CuCl$_2$ (copper(II) chloride) in P$\bar{1}$ | r2SCAN+rVV10 | magnetic moment 0.00 μB/atom